Simulation summary

r2SCAN+rVV10 run on amorphous SiO2 with 4.1 OH/nm², gain peak (mostly the antisymmetric deformation of CH3 bonded to C) in the infrared difference spectrum (after less before, reacting groups only, field normal to the surface, 20 cm-1 line width) of the step O-H* + Si(nPr)Cl3 → O-Si(nPr)Cl2* + HCl, 1.5 nm² cell (remark: not checked against measurements; one small patch, and a learned potential made the glass; the product may have lower forms) finished: gain in integrated IR intensity per cell, taken as that of one line of matching height = 6.3 km/mol
GGA-PBEsol run on the C54 TiSi2(001) / about 10 Å of melt-quenched TaN / C54 TiSi2(001) junction, the lowest in energy of 3 small samples, listed from the bottom up, close-packed rows parallel, with a the shortest axis and c the longest (remark: the same calculation in r2SCAN missed its lab check; a learned potential made the glass) finished: rigid W_sep at the weakest rigid cut = 3.97 J/m2, rigid work of separation (between the lower TiSi2 and the TaN) = 4.43 J/m², rigid work of separation (between the TaN and the upper TiSi2) = 4.41 J/m²
LC-ωPBE-D3(BJ)/SMD//B3LYP-D4 run on Si–O bond cleavage in the silicon oxynitride cluster model Si(NH2)3-OSiH3 by HF in aqueous solution, 3 further explicit waters, etchant at 1 mol/L, associative path (remark: this method missed its lab check) finished: relative Gibbs energy of intermediate 3 (adduct, 25 °C, separated reactants = 0) = -66.0 kJ mol⁻¹, fourth transition-state free energy with respect to infinitely separated reactants (silicon–oxygen bond cleavage, 25 °C) = 2.2 kJ mol⁻¹, relative Gibbs energy of the post-reaction complex (25 °C, separated reactants as zero) = -70.7 kJ mol⁻¹
r2SCAN+rVV10 run on Si44N62H26 model of a-SiN:H with 20% hydrogen content, reaction Si-H + CH3OH → Si-OCH3 + H2 of one molecule with one Si-H bond, at one 1.47 Å bond picked as typical, with the attacked Si bonded to H at 1.47, N at 1.69, N at 1.70 and N at 1.71 Å, and the leaving H to 1 Si, with the molecule beside it, before it reacts (remark: the glass is a bond-switching model) finished: attacked-Si Bader charge = 3.02 e, net atomic charge of the leaving H from Bader analysis = -0.68 e, partial charge (Bader) on the molecule's O = -1.19 e, QTAIM charge of the transferred H atom = 0.61 e
r2SCAN + Boltzmann transport with electron-phonon scattering run on γ-zirconium monohydride in P42/mmc, tetragonal (remark: this method missed its lab check) finished: ρph along the a axis at 295 K = 36.9 μΩ-cm, electrical resistivity due to phonon scattering at 295 K, current along c = 14.8 μΩ-cm, resistivity due to phonon scattering at T = 295 K (1/σ_avg, with σ averaged over directions) = 24.7 μΩ-cm, phonon-limited electron mean free path at 295 K, calculated as ρλ divided by the phonon-limited resistivity = 5.62 nm
rev-vdW-DF2 run on Ru(acac)3 adsorbed on Al-precovered Ru(0001) (13.2 Al/nm²), 1.59 nm² cell, acac: acetylacetonate (remark: the search may have missed a lower arrangement of the layer) finished: net Bader charge of the adsorbate = -0.08 e, work-function difference between the surface with and without the adsorbate = -0.55 eV, upper end of the adsorbate's harmonic vibrational spectrum = 3106 cm⁻¹
rev-vdW-DF2 run on Co(0001) with adsorbed BCl2 finished: net Bader charge of the adsorbate = -0.40 e, ΔΦ_ads at an area of 0.85 nm² per adsorbate = -0.13 eV, upper end of the adsorbate's harmonic vibrational spectrum = 623 cm⁻¹
optB88-vdW//rev-vdW-DF2 run on layer of adsorbed SiF on Si-terminated HfSi(210) (lattice parameters b < c < a), 1.07 nm² cell (remark: not checked against measurements; at best metastable in rev-vdW-DF2) finished: coverage-dependent average formation energy per adsorbate, θ = 0.9 nm⁻², relative to HF, SiH4 and H2 in the gas phase = -1.26 eV
r2SCAN+rVV10 run on O2 on the pristine bixbyite Y2O3 (111) surface, coverage 0.52 per nm², intact finished: slab deformation energy = 0.03 eV, E(adsorbate in adsorbed geometry) − E(relaxed free adsorbate) = 0.02 eV, interaction energy (E_int) of the distorted fragments, adsorbate and surface = -0.39 eV, dispersion component of the adsorption energy from the nonlocal correlation functional = -0.13 eV, ΔZPE of adsorption = 0.02 eV, highest normal-mode wavenumber of the adsorbate in the harmonic approximation = 1427 cm⁻¹
rev-vdW-DF2 run on adsorbed platinum cluster of 4 atoms on single-layer MoS2, unreacted with the surface (remark: the same calculation in r2SCAN+rVV10 missed its lab check) finished: energy of the heaped or upright form less the flat-lying form = -1.31 eV
GGA-PBEsol run on Hf0.5Zr0.5O2 (polar orthorhombic Pca2₁) doped with Pb on 3.12% of the cation sublattice and charge-balanced by vacancies on 1.56% of O sites, stress-free, one quasi-random Zr16Hf15PbO63 cell, lowest unconstrained path found for polarization reversal in 32 formula units (remark: not checked against measurements; the saddle is unconfirmed) finished: polarisation switching barrier = 44.3 meV per formula unit
r2SCAN+rVV10 run on otherwise H-terminated 4H-SiC(000-1) with bilayer steps, reaction Al(CH3)3(g) → Al(CH3)2* + CH3* (dissociative adsorption; Al(CH3)2 goes to the C atom and CH3 to the Si atom) at an atom of a step's edge and a top atom bonded to it (bare Si and bare C), 2.62 nm² cell (remark: this method missed its lab check on barriers; no saddle was found; the barrier from the intact adsorbed state is unknown) finished: activation energy from the start of the reaction path = 0.00 eV
PBE0-D3(BJ) run on gas-phase reaction TiCl3I → TiCl2I + Cl finished: r(Ti-Cl), leaving ligand, reactant geometry = 2.163 Å, total Mayer-Wiberg bond order to the leaving ligand = 1.08, relaxed force constant (1/compliance constant) of the scissile bond = 266 N/m, net charge on the dissociating ligand in the undissociated reactant from Bader analysis = -0.52 e, electronic dissociation energy to unrelaxed fragments = 404 kJ mol⁻¹
DD-r2SCAN run on monoclinic hafnium oxide in P21/c, monoclinic, As replacing O, on the O site with 3 Hf neighbours at a mean 2.08 Å, net spin 0 μB at charge +7 and 1 μB at charge +6 (remark: it has rearranged away from the named sites; one charge is never the lowest (negative U); an unsure charge correction; the host also self-traps holes; such values missed their lab check) finished: vertical photoluminescence energy for hole capture at charge +6 = 0.21 eV, E_abs for hole photoemission to the valence band from q = +7 (vertical) = 5.01 eV
HSE06 on r2SCAN geometries run on low-density a-InGaZnO4 (ρ = 4.75 g/cm³), O atom (bonded to 1 In, 1 Ga and 1 Zn; 2.16 Å from the defect) at interstitial H (charge +1; as a hydroxyl; nearest metals Ga at 2.4 Å, Zn at 2.5 Å, Zn at 2.7 Å, Zn at 2.7 Å and Zn at 3.2 Å) (remark: such values missed their lab check; a learned potential made the glass; the sign means little, as η is near 1) finished: ¹⁷O quadrupolar coupling constant C_Q = 2.98 MHz
LAK run on LiCaSi2 in Pnma, orthorhombic, r2SCAN structure, axes b < a < c finished: average Fermi velocity = 4.60 ×10⁵ m/s